DFT results

According to PBEsol on HSE06 geometries, the complex formed by an interstitial Ni atom and substitutional Ga in diamond cubic silicon (space group Fd3̄m) (charge 0, spin 1/2, about Cs symmetry, nucleus: Ni with 5 Si at 2.31 to 2.36 Å and 1 Ga at 2.37 Å, part of the defect and with the most spin) (remark: not checked against measurements) has a nickel-61 quadrupolar coupling constant C_Q of 2.37 MHz.
At the DFT-HSE06 level, a Ni substitutional on Zr in baddeleyite (zirconium dioxide) (charge +1, spin 1/2, about C1 symmetry, nucleus: Ni with 6 O at 1.84 to 2.05 Å, part of the defect, 1.93 Å from the atom with the most spin) (remark: not checked against measurements; a lower, rearranged state exists) shows a nickel-61 quadrupolar coupling constant C_Q of -13.9 MHz and an electric field gradient asymmetry parameter of 0.87.